DFT results

crystal, space group, case, method, remark, substitutional energy [eV]
vanadium molybdenum carbide (VMoC), Pca21, "substitutional B on the C site (B_C), site fraction 1/8", HSE06 hybrid DFT, doubtful: it includes the strain energy of another functional's geometry, 0.4
intermetallic MgZr12Al3, P4/mmm, "substitutional Ge on the Al site (Ge_Al) (site 1 of 2), site fraction 1/6", r2SCAN meta-GGA, -, -0.3
ordered Ge0.375Si0.625, I-42m, "substitutional Sn on the Ge site (Sn_Ge) (site 1 of 2), site fraction 1/24", HSE06 hybrid DFT, doubtful: it includes the strain energy of another functional's geometry, 0.5
intermetallic ScTa2Al4, I4/mmm, "substitutional Cd on the Sc site (Cd_Sc), site fraction 1/4", r2SCAN meta-GGA, -, 2.8
barium metastannate, Imma, "substitutional Rb on the Ba site (Rb_Ba), site fraction 1/6", HSE06 hybrid DFT, doubtful: it includes the strain energy of another functional's geometry, 5.8
vanadyl molybdate, P4/n, "substitutional Ta on the Mo site (Ta_Mo), site fraction 1/4", r2SCAN meta-GGA, doubtful, -2.4
S7SeSnW3, P3m1, "substitutional As on the S site (As_S) (site 7 of 7), site fraction 1/21", r2SCAN meta-GGA, doubtful: it includes the strain energy of another functional's geometry, 1.9
platinum silicide (Pt3Si), Pnma, "substitutional Sn on the Si site (Sn_Si), site fraction 1/8", r2SCAN meta-GGA, -, 1.4
AlAs4In5P2, P3m1, "substitutional Sb on the P site (Sb_P) (next to 3 Al and 1 In), site fraction 1/8", PET-OMAD-S (machine-learned potential), -, 0.3
1T-zirconium(IV) telluride, -, "substitutional Y on the Zr site (Y_Zr), site fraction 1/9", OFR2, doubtful: it includes the strain energy of another functional's geometry, -0.6
rhombohedral KNbO3, R3m, "Eu substituting for K, 1 in 9", r2SCAN meta-GGA, doubtful: it includes the strain energy of another functional's geometry, -2.4
intermetallic Mo4Cr3, I4/mmm, "substitutional Fe on the Cr site (Fe_Cr) (8-fold site), site fraction 1/15", PET-OMat-S (machine-learned potential), -, 0.4